Calculated properties

Zn16S15Br (I-43m) / r²SCAN / rigidity modulus: 27 GPa / elastic modulus: 72 GPa
Sc2Au2Sn (P4/mbm) / r²SCAN / rigidity modulus: 45 GPa / elastic modulus: 117 GPa
cubic YCu$_{26}$ (Fm-3m) / GGA-PBEsol / rigidity modulus: 50 GPa / elastic modulus: 136 GPa
rhombohedral Sr$_2$CuO$_2$Cl (R-3m) / r²SCAN+rVV10 / rigidity modulus: 21 GPa / elastic modulus: 55 GPa
cubic Ga$_{27}$SiAs$_{26}$ (F-43m) / r²SCAN / rigidity modulus: 42 GPa / elastic modulus: 106 GPa